tungsten (110) surface with half a monolayer of oxygen adsorbed in three-fold hollows in a (2×1) pattern, reaction HfCl4 → HfCl3* + Cl* (dissociative adsorption), 1.13 nm² supercell; r2SCAN+rVV10; Bader charge of the reacting W atom at the transition state: 0.54 e; Bader charge of the reacting O atom at the transition state: -1.25 e; Bader charge of the reacting Hf atom at the transition state: 2.44 e; Bader charge of the reacting Cl atom at the transition state: -0.64 e